Computed values

With DFT-r2SCAN, we obtain for tetragonal YSc5Ag4 (space group P4/mmm, tetragonal) a resistivity–mean free path product along the worst axis of 62.0 ×10⁻¹⁶ Ω m². Calculations on orthorhombic LaYPt2Ge4 (space group Immm, orthorhombic) with DFT-r2SCAN yield a resistivity–mean free path product along the worst axis of 39.6 ×10⁻¹⁶ Ω m². Calculations on monoclinic Au5Sn2Ge2 (space group C2/m, monoclinic) with DFT-r2SCAN yield a resistivity–mean free path product along the worst axis of 26.1 ×10⁻¹⁶ Ω m². Calculations on orthorhombic Y4GeSiC (space group Cmcm, orthorhombic) with DFT-r2SCAN yield a resistivity–mean free path product along the worst axis of 143 ×10⁻¹⁶ Ω m². With DFT-r2SCAN, we obtain for tetragonal TaPd3Zn2 (space group P4/mmm, tetragonal) a resistivity–mean free path product along the worst axis of 13.3 ×10⁻¹⁶ Ω m². Calculations on Ba2GeAsP (space group P21/m) with r2SCAN+rVV10 yield a resistivity–mean free path product along the worst axis of 223 ×10⁻¹⁶ Ω m². Calculations on La2RhZn4Ga3 (space group P-4m2) with DFT-r2SCAN yield a resistivity–mean free path product along the worst axis of 21.9 ×10⁻¹⁶ Ω m². With DFT-r2SCAN, we obtain for tetragonal SrCaLa2Pt (space group P4/mmm, tetragonal) a resistivity–mean free path product along the worst axis of 25.6 ×10⁻¹⁶ Ω m². Calculations on LaNiAg2 (space group Cmcm) with DFT-r2SCAN yield a resistivity–mean free path product along the worst axis of 35.3 ×10⁻¹⁶ Ω m². Calculations on tetragonal Fe5Rh (space group P4/mmm, tetragonal) with DFT-r2SCAN yield a resistivity–mean free path product along the worst axis of 13.8 ×10⁻¹⁶ Ω m² and a spin polarization of the current of 47 %. Calculations on orthorhombic Y2Pt (space group Cmc21, orthorhombic) with DFT-r2SCAN yield a resistivity–mean free path product along the worst axis of 38.7 ×10⁻¹⁶ Ω m². With DFT-r2SCAN, we obtain for BaMg2IrIn (space group P4/mmm) a resistivity–mean free path product along the worst axis of 29.7 ×10⁻¹⁶ Ω m² and a spin polarization of the current of 14 %.